First-principles data

CaGd4O7 (P-1)
functional: r2SCAN shifted to the HSE06 gap
onset of direct absorption at 1 per μm: 5.51 eV
calculated onset above band gap: 0.21 eV
onset of direct absorption at 10 per μm: 6.01 eV
direct absorption at 589 nm: 0.00 per μm
efficiency of an ideal solar cell 0.5 μm thick by direct absorption: 0.0 %

trigonal GaPbCsF6 (#149)
functional: r2SCAN shifted to the HSE06 gap
onset of direct absorption at 1 per μm: 6.15 eV
calculated onset above band gap: 0.36 eV
onset of direct absorption at 10 per μm: 6.24 eV
direct absorption at 589 nm: 0.00 per μm
efficiency of an ideal solar cell 0.5 μm thick by direct absorption: 0.0 %

rhombohedral CrCo2KCl8 (#148)
functional: r2SCAN+U+rVV10 shifted to the HSE06 gap
onset of direct absorption at 1 per μm: 3.02 eV
calculated onset above band gap: 0.03 eV
onset of direct absorption at 10 per μm: 3.28 eV
direct absorption at 589 nm: 0.00 per μm
efficiency of an ideal solar cell 0.5 μm thick by direct absorption: 4.2 %

triclinic C12H12BrIO2 (#2)
functional: r2SCAN+rVV10 shifted to the HSE06 gap
onset of direct absorption at 1 per μm: 4.46 eV
calculated onset above band gap: 0.04 eV
onset of direct absorption at 10 per μm: 4.50 eV
direct absorption at 589 nm: 0.00 per μm
efficiency of an ideal solar cell 0.5 μm thick by direct absorption: 0.0 %

orthorhombic Nb2Ca2O7 (#36)
functional: r2SCAN shifted to the HSE06 gap
onset of direct absorption at 1 per μm: 4.81 eV
calculated onset above band gap: 0.34 eV
onset of direct absorption at 10 per μm: 5.25 eV
direct absorption at 589 nm: 0.00 per μm
efficiency of an ideal solar cell 0.5 μm thick by direct absorption: 0.0 %

orthorhombic AlAg2F5 (#63)
functional: r2SCAN shifted to the HSE06 gap
onset of direct absorption at 1 per μm: 4.07 eV
calculated onset above band gap: 0.67 eV
onset of direct absorption at 10 per μm: 6.45 eV
direct absorption at 589 nm: 0.00 per μm
efficiency of an ideal solar cell 0.5 μm thick by direct absorption: 0.1 %

monoclinic C14H15NO7 (#4)
functional: r2SCAN+rVV10 shifted to the HSE06 gap
onset of direct absorption at 1 per μm: 3.67 eV
calculated onset above band gap: 0.00 eV
onset of direct absorption at 10 per μm: 3.67 eV
direct absorption at 589 nm: 0.00 per μm
efficiency of an ideal solar cell 0.5 μm thick by direct absorption: 0.6 %

Rb2AgNbO4 (I-4)
functional: r2SCAN shifted to the HSE06 gap
onset of direct absorption at 1 per μm: 4.69 eV
calculated onset above band gap: 1.06 eV
onset of direct absorption at 10 per μm: 5.00 eV
direct absorption at 589 nm: 0.00 per μm
efficiency of an ideal solar cell 0.5 μm thick by direct absorption: 0.0 %

orthorhombic La4O4S3 (#38)
functional: r2SCAN shifted to the HSE06 gap
onset of direct absorption at 1 per μm: 3.64 eV
calculated onset above band gap: 0.25 eV
onset of direct absorption at 10 per μm: 3.76 eV
direct absorption at 589 nm: 0.00 per μm
efficiency of an ideal solar cell 0.5 μm thick by direct absorption: 0.8 %

triclinic C8H12F6N3P (#2)
functional: r2SCAN+rVV10 shifted to the HSE06 gap
onset of direct absorption at 1 per μm: 6.12 eV
calculated onset above band gap: 0.02 eV
onset of direct absorption at 10 per μm: 6.13 eV
direct absorption at 589 nm: 0.00 per μm
efficiency of an ideal solar cell 0.5 μm thick by direct absorption: 0.0 %

monoclinic SnYF7 (#4)
functional: r2SCAN shifted to the HSE06 gap
onset of direct absorption at 1 per μm: 7.77 eV
calculated onset above band gap: 0.27 eV
onset of direct absorption at 10 per μm: 8.38 eV
direct absorption at 589 nm: 0.00 per μm
efficiency of an ideal solar cell 0.5 μm thick by direct absorption: 0.0 %

BeMnPaO5 (C2/c)
functional: r2SCAN+U shifted to the HSE06 gap
onset of direct absorption at 1 per μm: 4.00 eV
calculated onset above band gap: 0.17 eV
onset of direct absorption at 10 per μm: 4.67 eV
direct absorption at 589 nm: 0.00 per μm
efficiency of an ideal solar cell 0.5 μm thick by direct absorption: 0.0 %